Computed values

[PBEsol] Pd3PtTe6 (space group R3m): a-axis length = 4.021 angstrom, unit-cell edge length c = 49.56 angstrom, volumetric mass density = 9.189 g/cc, average nearest-neighbor distance = 2.657 angstrom
[HSE06] Ga2ScAlO6 (space group C2/m), on the lattice of Lu2ScAlO6: calculated band gap Eg = 2.48 eV
[r²SCAN] VFeIr2 (space group Pmmm) (remark: doubtful): heat of formation = -0.39 eV atom⁻¹
[r²SCAN] SnHg2Zn2S5 (space group C2221): heat of formation = -0.45 eV atom⁻¹
[MVS] ordered NbMo0.5W0.5Se4 (space group Pm): reflectance at 589 nm = 34.47 %, refractive index at a wavelength of 589 nm = 3.704, extinction coefficient κ (λ = 589 nm) = 0.694, refractive index at a wavelength of 193 nm = 1.715, extinction coefficient κ (λ = 193 nm) = 2.146
[PET-MAD-S 1.6 (machine-learned potential)] Be2Mg3SSe4 (space group I-4m2): Hill-averaged shear modulus GH = 27.01 GPa, aggregate Young's modulus Y (VRH) = 70.18 GPa, single-crystal elastic constant C11 = 104.2 GPa, single-crystal elastic constant C12 = 22.11 GPa, single-crystal elastic constant C13 = 44.29 GPa, single-crystal elastic constant C33 = 95.95 GPa
[PBEsol] SrBiO3 (space group C2/m): strong-absorption onset (α = 10 μm⁻¹) = 1.062 eV, reflectance at 589 nm = 12.70 %, refractive index at a wavelength of 589 nm = 2.046, extinction coefficient κ (λ = 589 nm) = 0.312, refractive index at a wavelength of 193 nm = 1.845, extinction coefficient κ (λ = 193 nm) = 1.372
[PBEsol] CdGe3Se2Te2 (space group R3m): calculated band gap Eg = 0.22 eV
[PBEsol] Pd2InPb3 (space group Fmm2): density of states within about 0.2 eV of the Fermi energy = 0.400 states/eV per atom, Hill-averaged shear modulus GH = 27.34 GPa, aggregate Young's modulus Y (VRH) = 73.76 GPa, ν_VRH = 0.349, longitudinal sound velocity vl (polycrystalline) = 3.151 km s⁻¹, aggregate shear-wave velocity VS = 1.517 km s⁻¹
[PBEsol] ZrRuMnAl (space group F-43m), under uniaxial strain of +1.6% in the [001] direction: density of states within about 0.2 eV of the Fermi energy = 1.095 states/eV per atom, ⟨vF⟩ = 1.672 10⁵ m/s, spin polarisation near the Fermi level = -90.15 %, max. atomic spin moment ms = 1.976 μB, magnetocrystalline anisotropy K per atom (K > 0 for an easy axis) = 0.038 meV per atom, E_MCA/V (easy axis positive) = 0.407 MJ/m³
[LDA] Ag3In4 (space group C2/m) (remark: doubtful: it includes the strain energy of another functional's geometry): heat of formation = 0.02 eV atom⁻¹
[PET-OMat-S (machine-learned potential)] Ti2Nb3Cu5 (space group P4/mmm): heat of formation = 0.04 eV atom⁻¹
[HSE06] Rb2MnBr4 (space group I4/mmm) (remark: not the ground state): max. atomic spin moment ms = 4.561 μB
[rVV10] C6H4S4 (space group P2_1/c), P = 3 GPa (remark: without LO-TO splitting): top zone-centre optical mode = 3162 cm^-1
[PET-OMat-S (machine-learned potential)] ordered Hf0.5Ti0.5Ir2Zn (space group P4/mmm), P4/mmm-type order, 100% pairs of dissimilar atoms: average volume per atom = 15.1 A^3/atom
[PET-OMAD-S (machine-learned potential)] Zn3Lu4Ga (space group P4/mmm): average volume per atom = 20.2 A^3/atom
[r²SCAN] Sc2ZnCoGa4 (space group Amm2): heat of formation = -0.51 eV atom⁻¹
[MS-B86bl] alpha-ThSi2-type lanthanum disilicide: calculated band gap Eg = 0.00 eV; vs experimental value: band gap 0 eV (tetragonal, a metal, no gap)
[HSE06+D3(BJ)] C8H14O4 (space group P1), P = 0.5 GPa: calculated band gap Eg = 6.77 eV
[mBEEF] Ba3Sn2O7 (space group Cmmm) (remark: doubtful: it includes the strain energy of another functional's geometry): heat of formation = -2.48 eV atom⁻¹
[WC] ordered RuAl1.5Ga0.5 (space group C2): heat of formation = -0.62 eV atom⁻¹
[evGW0@r2SCAN] LiAg2PSe4 (space group I-4): calculated direct gap Eg,dir = 2.348 eV
[LDA] CaCoSb2 (space group P4/nmm): calculated band gap Eg = 0.00 eV
[r²SCAN] ordered Ga0.75Al0.25P0.25Sb0.75 (space group R3m): average volume per atom = 26.8 A^3/atom